compound; case; functional; remark; initial-state contribution to the Zn 1s binding energy shift from the average over Zn atoms in the defect-free film [eV]; initial-state contribution to the Zn 1s binding energy shift, referenced to the same atom with no defect present [eV]
amorphous multicomponent oxide with In, Ga and Zn cations in a mole ratio of 2:1:3; "Zn atom (bonded to 4 O; 3.10 Å from the defect) at an O vacancy holding one H (charge +1; as H on metal; the missing O was bonded to 1 In, 1 Ga and 1 Zn; nearest metals Zn at 1.9 Å, In at 2.2 Å, In at 3.0 Å, Zn at 3.1 Å and Zn at 3.1 Å)"; r²SCAN; "not checked against measurements; a learned potential made the glass; includes a lasting rearrangement of the glass; without the cell's charged background, about 0.2 eV higher per unit of positive charge; with the core hole its sign may differ"; 0.64; 0.65
a-InZnO (In:Zn = 1:2); "Zn atom (bonded to 4 O; 3.31 Å from the defect) at an O vacancy with one H 2.9 Å away (charge -1; as H on metal; the missing O was bonded to 1 In and 3 Zn; the metals nearest to the vacant site are Zn at 1.5 Å, Zn at 1.6 Å, Zn at 1.9 Å, In at 2.7 Å and In at 2.9 Å)"; r²SCAN; "not checked against measurements; a learned potential made the glass; metals trap two of the electrons, and in HSE06 such forms are almost never as stable as charge +1; without the cell's charged background, about 0.2 eV higher per unit of positive charge; with the core hole its sign may differ"; -0.02; 0.17
amorphous multicomponent oxide with In, Ga and Zn cations in a mole ratio of 1:3:2; "Zn atom (bonded to 4 O; to 5 O without the defect; 2.50 Å from the defect) at an O vacancy (charge 0; the missing O was bonded to 1 In, 1 Ga and 2 Zn; nearest metals In at 1.5 Å, Zn at 1.8 Å, Ga at 2.0 Å, Zn at 2.5 Å and Ga at 3.6 Å)"; r²SCAN; "not checked against measurements; a learned potential made the glass; with the core hole its sign may differ"; 0.25; 0.44
a-GaZnO (Ga:Zn = 1:1); "Zn atom (bonded to 4 O; 2.82 Å from the defect) at an O vacancy holding two H (charge 0; as two H on metals; the missing O was bonded to 1 Ga and 2 Zn; nearest metals Ga at 1.8 Å, Zn at 2.0 Å, Zn at 2.1 Å, Zn at 2.8 Å and Zn at 3.7 Å)"; r²SCAN; "not checked against measurements; a learned potential made the glass; with the core hole its sign may differ"; 0.38; 0.28
amorphous Ga-Zn oxide (Ga:Zn = 1:2); "Zn atom (bonded to 4 O; 3.61 Å from the defect) (the higher in shift of 2 such) at an O vacancy holding two H (charge 0; as two H on metals; the missing O was bonded to 2 Ga and 1 Zn; nearest metals Zn at 1.7 Å, Ga at 2.3 Å, Ga at 2.3 Å, Zn at 3.4 Å and Ga at 3.4 Å)"; r²SCAN; "not checked against measurements; a learned potential made the glass; with the core hole its sign may differ"; -0.01; -0.03
amorphous In-Ga-Zn oxide (In:Ga:Zn = 1:1:4); "Zn atom (bonded to 4 O; 3.63 Å from the defect) at an O vacancy holding one H (charge +1; as H on metal; the missing O was bonded to 1 In and 3 Zn; nearest metals Zn at 1.8 Å, Zn at 1.8 Å, Zn at 2.0 Å, In at 2.4 Å and Ga at 3.6 Å)"; r²SCAN; "not checked against measurements; a learned potential made the glass; without the cell's charged background, about 0.2 eV higher per unit of positive charge; with the core hole its sign may differ"; 0.39; 0.00
non-crystalline InGaZnO4; "Zn atom (neighbours O at 1.90, 1.94 and 2.14 Å; H at 1.62 Å; nearest metal Ga at 3.05 Å; 1.62 Å from the defect) at interstitial H (charge -1; as H on metal; nearest metals Zn at 1.6 Å, In at 1.9 Å, Zn at 2.5 Å, Ga at 3.5 Å and Ga at 3.5 Å)"; r²SCAN; "not checked against measurements; a learned potential made the glass; usually not the lowest form at this charge; without the cell's charged background, about 0.2 eV higher per unit of positive charge; with the core hole its sign may differ"; 0.40; 0.14
amorphous Ga-Zn oxide (Ga:Zn = 1:5); "Zn atom (bonded to 4 O; to 5 O without the defect; 2.37 Å from the defect) at an O vacancy holding one H (charge -1; as H on metal; the missing O was bonded to 4 Zn; nearest metals Zn at 1.6 Å, Zn at 1.8 Å, Zn at 1.8 Å, Zn at 2.5 Å and Zn at 3.4 Å)"; r²SCAN; "not checked against measurements; a learned potential made the glass; metals trap two of the electrons, and in HSE06 such forms are almost never as stable as charge +1; without the cell's charged background, about 0.2 eV higher per unit of positive charge; with the core hole its sign may differ"; -0.05; 0.14